With rev-vdW-DF2//r2SCAN+rVV10, we obtain for the reaction O-Si(OEt)3* + O3 → O-Si(OEt)2(OCHMe-OOOH)* (oxidant's insertion; following O-H* + Si(OEt)4 → O-Si(OEt)3* + EtOH; the grafted Si is bonded to one O of the surface) on α-cristobalite SiO2(101) with 4.9 single silanols per nm² (1.63 nm² cell) (remark: not checked against measurements; one determinant describes ozone poorly) a barrier height referenced to the adsorbed state of 0.56 eV, a TS energy vs. separated reactants of 0.28 eV, a reverse activation energy of 2.53 eV and an overall reaction barrier, maximum energy rise from any state to a subsequent state of 0.56 eV.